{"formula": "monoclinic Li2RbCs3Sb2", "sg": "Pm", "xc": "r²SCAN", "cell volume per atom [A^3/atom]": 43}
{"formula": "orthorhombic Bi2NbCaO8", "sg": "Cmmm", "xc": "GGA-PBEsol", "cell volume per atom [A^3/atom]": 14}
{"formula": "Sc2PdPt3Zn3", "sg": "Cm", "xc": "PET-OMat-S (machine-learned potential)", "cell volume per atom [A^3/atom]": 16}
{"formula": "hexagonal In8Co", "sg": "P-62m", "xc": "r²SCAN", "cell volume per atom [A^3/atom]": 23}
{"formula": "chalcopyrite CdGeAs2", "sg": "I-42d", "xc": "GGA-PBEsol", "cell volume per atom [A^3/atom]": 25}
{"formula": "cubic In4Au4Ag5Ni3", "sg": "P-43m", "xc": "MACE-MPA-0 (machine-learned potential)", "cell volume per atom [A^3/atom]": 17}
{"formula": "orthorhombic AlGa2P2Sb", "sg": "Fmmm", "xc": "GGA-PBEsol", "cell volume per atom [A^3/atom]": 19}
{"formula": "triclinic ordered Sn0.2Ge0.4Si0.4", "sg": "P1", "xc": "r²SCAN", "cell volume per atom [A^3/atom]": 24}